Computed values

r2SCAN run on Rh2CuGe [Fm-3m, no. 225] finished: formation enthalpy = -0.39 eV per atom
HSE06 run on Ba2Ir2Al7In [P2/m, no. 10] finished: atomic volume = 22.0 Å3/atom
HSE06 run on FeCo2Pd5 [Cmmm, no. 65] finished: computed bandgap energy = 0.00 eV
PBEsol run on PbCd2SeTe2 [P3m1, no. 156] finished: formation enthalpy = -0.33 eV per atom
PBEsol run on Sc2Fe2CoAl [C2/m] finished: atomic volume = 14.1 Å3/atom
rVV10 run on C3H9BrSn [P21/m, no. 11] (remark: doubtful) finished: reciprocal of the direction-averaged inverse hole effective mass = 2.591 m₀
HSE06 run on RbMgCuTe2 [I-4m2, no. 119], under uniaxial strain of +3% in the [110] direction finished: computed bandgap energy = 2.57 eV
MACE-MPA-0 (machine-learned potential) run on Co5PbGe [P4/mmm, no. 123] finished: bulk modulus K = 151 GPa
PBEsol run on AgCu4In3 [P3m1, no. 156] finished: atomic volume = 16.8 Å3/atom
PBEsol+DMFT run on V3Zn2 [I4/mmm, no. 139], under uniaxial strain of +1.5% in the [110] direction finished: maximum dynamically screened moment of a d shell in the paramagnetic state = 0.357 Bohr magnetons, highest instantaneous on-site magnetic moment of the d electrons = 1.980 Bohr magnetons, quasiparticle mass enhancement = 1.407
PBEsol run on KBiZr2O6 [R3, no. 146] finished: formation enthalpy = -2.69 eV per atom
HSE06+D3(BJ) run on Hf3STe5 [P3m1] finished: D(E) averaged from about 0.2 eV below to about 0.2 eV above EF = 0.137 states/eV per atom
r2SCAN run on AgCu3Ga3 [I4mm, no. 107] finished: ρ = 8.469 g cm⁻³, mean nearest-neighbour distance = 2.546 angstrom, cell parameter a = 3.274 angstrom, lattice parameter c = 18.57 angstrom, mean radius of the first coordination shell around the gallium site = 2.804 angstrom
r2SCAN run on BaSc2Se4O12 [P-1, no. 2] (remark: doubtful) finished: electron band mass = 1.60 m₀
r2SCAN run on CsBiTe2 [R3m, no. 160] finished: computed bandgap energy = 1.34 eV
rVV10 run on CO2 [R-3m, no. 166], at 1 gigapascals finished: computed bandgap energy = 6.31 eV
PBEsol run on Lu3MoO [R-3c, no. 167] finished: atomic volume = 18.6 Å3/atom
PBEsol run on CoPtNi2 [P4/mmm, no. 123] finished: bulk modulus K = 236 GPa
HSE06 run on MnPtAu2 [P4/mmm, no. 123] (remark: not the ground state) finished: computed bandgap energy = 0.00 eV
HISS run on MnFe2Co4Pt2 [P3m1], -1% biaxial strain in the (0001) plane (remark: doubtful: the cells may be in different spin or electronic states, so their differences needn't come from the stated change) finished: net spin moment = 2.03 μ_B/atom
HSE06 run on Pb2VO4 [I4/mmm, no. 139] finished: net spin moment = 0.14 μ_B/atom
HSE06 run on Pb3Be3S2Se4 [Cm, no. 8] finished: computed bandgap energy = 1.61 eV
PBEsol run on Y4PtTe3 [Cmmm, no. 65] finished: D(E) averaged from about 0.2 eV below to about 0.2 eV above EF = 0.590 states/eV per atom
PBEsol run on SiO2 [P212121, no. 19], +1% biaxial strain parallel to (001) finished: maximum distance from O to its first-shell neighbors = 1.620 angstrom, relative change in the (001) interplanar spacing = 0.172 %
GW (G0W0@r²SCAN) run on ordered Zn0.5Mg0.5Se [Cm, no. 8], atomic ordering with Cm symmetry finished: computed bandgap energy = 3.29 eV
MS-B86bl run on Ga4AlN2As3 [R3m], at 15 GPa finished: computed bandgap energy = 0.00 eV
HISS run on Zn3MnO4 [Pmmm, no. 47] finished: electron band mass = 0.28 m₀
HSE06 run on HfTiSe2Te2 [C2/m, no. 12] finished: computed bandgap energy = 0.00 eV
WC run on Mg2Sc6N [Fm-3m, no. 225] (remark: doubtful: it includes the strain energy of another functional's geometry) finished: formation enthalpy = -0.47 eV per atom
PBEsol run on AuRhS2 [P2/c, no. 13] (remark: doubtful: the gap is so narrow that the bands may be crossed or inverted) finished: computed Eg (direct) = 0.051 eV
MACE-MPA-0 (machine-learned potential) run on Sc4La4Sb3As [Amm2] finished: atomic volume = 26.4 Å3/atom
PBEsol run on Mn2CoAl3 [P4/mmm, no. 123] finished: net spin moment = 0.75 μ_B/atom